DFT results

| formula | space group | functional | result |
|---|---|---|---|
| orthorhombic MnP$_4$O$_{12}$ | #60 | r2SCAN+U | nearest neighbours (P–O) 1.45 Å; nearest neighbours (Mn–O) 1.85 Å |
| orthorhombic GaYCa$_2$Te$_5$ | #36 | r2SCAN+rVV10 | nearest neighbours (Ga–Te) 2.55 Å; nearest neighbours (Y–Te) 3.01 Å; nearest neighbours (Ca–Te) 3.19 Å |
| Ag2Te3 | R-3m | r2SCAN+rVV10 | nearest neighbours (Ag–Te) 2.86 Å |
| tetragonal Pt$_2$RhNi$_3$ | #123 | r²SCAN | nearest neighbours (Ni–Rh) 2.58 Å; nearest neighbours (Ni–Pt) 2.61 Å |
| orthorhombic Al$_6$PdRh$_5$ | #71 | r²SCAN | nearest neighbours (Rh–Al) 2.56 Å; nearest neighbours (Pd–Al) 2.60 Å |
| orthorhombic ordered RbBr$_{0.25}$Cl$_{0.75}$ | #65 | r2SCAN+rVV10 | nearest neighbours (Rb–Cl) 3.26 Å; nearest neighbours (Rb–Br) 3.37 Å |
| C8H6F3IO6S | P-1 | r2SCAN+rVV10 | nearest neighbours (H–O) 0.99 Å; nearest neighbours (C–H) 1.08 Å; nearest neighbours (C–O) 1.25 Å; nearest neighbours (C–F) 1.33 Å; nearest neighbours (C–C) 1.38 Å; nearest neighbours (O–S) 1.45 Å |
| tetragonal FeCoSr$_2$O$_6$ | #139 | r2SCAN+U | nearest neighbours (Co–O) 1.79 Å; nearest neighbours (Fe–O) 1.87 Å; nearest neighbours (Sr–O) 2.71 Å |